- Fd-3m LaPt2(100) on Fm-3m BaO(100): r2SCAN+rVV10 shortest film–substrate distance 2.17 Å, interface dipole Δ 2.51 eV
- palladium/InGaAs2(001) contact: r²SCAN areal energy density of the interface -0.883 J/m^2
- (001) Li4TeO5 surface (I4/m): HSE06, as a correction to r2SCAN IP (HSE06) 7.11 eV, depth of the HSE06 conduction band minimum below the vacuum level 2.49 eV
- lanthanum(0001) [P6_3/mmc]/aluminum nitride (10-10) [P6_3mc]: r2SCAN+rVV10 shortest film–substrate distance 2.52 Å, interface dipole Δ -0.220 eV
- film of Pd3Hf on amorphous hafnium oxide: r²SCAN (remark: a learned potential made the glass; this method failed a lab check: effective work function on HfO₂) WF_eff 4.14 eV
- Hf6NiAlSb (P-6), partner: Mg(0001): r2SCAN+rVV10 r2SCAN+rVV10 work of adhesion W_ad with Mg(0001) 2.33 J/m^2, r2SCAN+rVV10 wetting ratio with Mg(0001) 1.65
- C49-TiSi2 on AlAs(001): r2SCAN with HSE06 band edges (remark: this method failed a lab check: a barrier's change between two contacts on one III–V crystal; this method failed a lab check: a barrier's change between two nitrides or other such compounds on Si or Ge) n-type barrier height 1.04 eV, p-type barrier height 0.957 eV
- cadmium sulfide (110) [F-43m]/strontium disulfide (112) [I4/mcm]: r2SCAN+rVV10 interface separation energy 0.989 J/m^2, shortest film–substrate distance 2.63 Å, interface dipole Δ 1.40 eV
- NaCl-type HfC: r2SCAN+rVV10 density ρ 12.74 g/cm^3, ΔE vs. competing phases -85 meV per atom, cohesive energy 8.32 eV atom⁻¹, electronic DOS g(E_F) 0.12 per eV per atom [experimental value: density 12.65 g/cm³ (ceramic), cohesive energy 8.05 eV per atom (cubic, atomization energy from thermochemical data at 298 K)]
- TiGe2 on GaSb(110): r²SCAN areal energy density of the interface 1.11 J/m^2
- ScNiAl (Cmcm), partner: sapphire(0001), face: (0 0 1): r²SCAN work of adhesion on sapphire(0001) (r2SCAN) 2.70 J/m^2
- Zr3NbN (Pm-3m): r²SCAN shear modulus 82 GPa, Young's modulus E 210 GPa
- Fm-3m SrF2(111) on P42/nmc HfO2(100), fit 2: r2SCAN+rVV10 with HSE06 band edges valence band offset ΔE_v (positive if lower in HfO2) -2.75 eV, conduction band offset ΔE_c (positive if lower in HfO2) 0.0177 eV
- interface between tungsten(110) and spinel-structured zinc gallate (001): r2SCAN+rVV10 with HSE06 band edges n-type barrier height 0.809 eV
- Fd-3m Ti2C(100) on Fm-3m MgO(100): r2SCAN+rVV10 with HSE06 band edges (remark: this method failed a lab check: a barrier's change between two metals on one substrate) n-type barrier height 1.88 eV, p-type barrier height 4.81 eV
- R-3c Ni3C(01-12) on P42/mnm RuO2(100): r2SCAN+rVV10 interface separation energy 2.70 J/m^2, shortest film–substrate distance 1.86 Å, contact potential difference Φ(Ni3C) − Φ(RuO2) -0.912 eV